According to PBE, tetragonal CaCo4 (#139) has an E_form of 0.1 eV/atom.

According to PBE, Co2CrGe (Fm-3m) has a max. atomic moment of 2.04 μB, a saturation magnetization of 0.99 T, a magnitude of the spin polarisation of the Fermi-level density of states of 100 % and a min(E_non-FM) − E_FM of 76 meV per magnetic atom.

According to r2SCAN+rVV10, Rb2Sr2Te3 (I213) has a D_calc of 4.58 g/cm3, an energy above the lowest-energy combination of other phases of 71 meV/atom and an E_coh per atom of 3.47 eV/atom.

According to HSE06, monoclinic S2SeTi (#11) has a calculated smallest valence-to-conduction band separation at the same k-point of 1.11 eV, a D_calc of 3.74 g/cm3 and an energy above the lowest-energy combination of other phases of 54 meV/atom.

According to r²SCAN, alpha-Ga4GeO8 has a D_calc of 5.65 g/cm3, an energy above the lowest-energy combination of other phases of 1 meV/atom and an E_coh per atom of 4.94 eV/atom.

At the r2SCAN+D4 level, tellurobismuthite (bismuth(III) telluride) shows an E_form of -0.3 eV/atom. When it is measured, the formation enthalpy is -77.4 kJ/mol (298 K).

According to r²SCAN, cubic LiMn2P (#216) has an average volume per atom of 11 Å3/atom.

At the HSEsol level, monoclinic AgBiSe4Sn2 (#12) shows a magnetization M of 0.0 Bohr magnetons per atom.